Computed values

NV⁻ in strained 3C-SiC (back-site Sn, ε = (0, 0, +1)%, [¹³C] = 2.1%, [²⁹Si] = 2.4%) by PBE (216 sites) and PyCCE → isotropic part of the ¹³C hyperfine tensor at C1 74.3 MHz, mean number of nuclear memory spins per centre 0.482, inhomogeneous dephasing time T_2* 0.844 µs, Hahn-echo T2 1.54 ms
NV (charge state −1) in diamond with a C-13 isotope fraction of 2.4% under an applied strain of (+1.5, +1.5, 0)% by r2SCAN with core polarisation → isotropic part of the ¹³C hyperfine tensor at C1 138 MHz